DFT results

Compound; Space group; Functional; Result; experiment
Ni3Se8; R-3, #148; r2SCAN+rVV10; "particle flatness (Wulff model) 1.03; weighted surface energy of the Wulff shape 0.61 J/m^2; E_form (5 nm NP) -0.165 eV/atom; sphericity Ψ of the equilibrium particle shape 0.94"; -
OsW2Ti8; C2/m, #12; r²SCAN; "particle flatness (Wulff model) 1.01; fraction of the Wulff shape covered by the predominant {hkl} family 16.8 %; weighted surface energy of the Wulff shape 2.25 J/m^2; E_form (5 nm NP) 0.144 eV/atom"; -
ZnCu2GeTeS3; P1, #1; r2SCAN+rVV10; particle flatness (Wulff model) 1.075; -
Al2Sr2SiO7; P2_1, #4; r²SCAN; "particle flatness (Wulff model) 1.15; weighted surface energy of the Wulff shape 1.37 J/m^2"; -
BiHg8; P-1, #2; LDA; "particle flatness (Wulff model) 1.09; elongation of the Wulff shape 1.11; E_form (5 nm NP) 0.101 eV/atom"; -
VZn2N3; Cmc2_1, #36; r²SCAN; "particle flatness (Wulff model) 1.27; fraction of the Wulff shape covered by the predominant {hkl} family 33 %; weighted surface energy of the Wulff shape 1.54 J/m^2"; -
wurtzite-stannite MgCu2SiSe4; -; r2SCAN+rVV10; "particle flatness (Wulff model) 1.44; fraction of the Wulff shape covered by the predominant {hkl} family 36 %; weighted surface energy of the Wulff shape 0.463 J/m^2"; -
Cd5Te4S; R3m, #160; r2SCAN+rVV10; "particle flatness (Wulff model) 1; weighted surface energy of the Wulff shape 0.36 J/m^2"; -
NbCs2SCl5; I4mm, #107; r2SCAN+rVV10; particle flatness (Wulff model) 1; -
wurtzite InAs; P63mc; r2SCAN+rVV10; "particle flatness (Wulff model) 1; weighted surface energy of the Wulff shape 0.677 J/m^2"; InAs (F-43m): surface energy = 0.43 J/m² (single crystal, (110) face, indentation)
wurtzite BeO; P63mc; r²SCAN; "particle flatness (Wulff model) 1; fraction of the Wulff shape covered by the predominant {hkl} family 35.2 %; weighted surface energy of the Wulff shape 1.94 J/m^2"; -